K$_4$BaNb$_5$O$_{15}$ in P4/mmm was studied in r²SCAN, where its ρ equals 5.09 g/cm3, its energy relative to the most stable decomposition products equals 1 meV/atom, its atomisation energy per atom equals 6.07 eV per atom and its electronic DOS g(E$_F$) equals 0.15 per eV per atom. Within r²SCAN, Nd$_3$FeO$_6$ in Cmc2$_1$ is found to have a ρ of 6.48 g/cm3 and an energy relative to the most stable decomposition products of 0 meV/atom. InCo₄Dy in No. 216 was studied in r²SCAN, where its ρ equals 9.67 g/cm3, its energy relative to the most stable decomposition products equals 94 meV/atom and its electronic DOS g(E$_F$) equals 1.17 per eV per atom. Within r²SCAN, Tm4Ni3Ga in Pmm2 is found to have a ρ of 9.76 g/cm3, an energy relative to the most stable decomposition products of 26 meV/atom and an electronic DOS g(E$_F$) of 0.56 per eV per atom.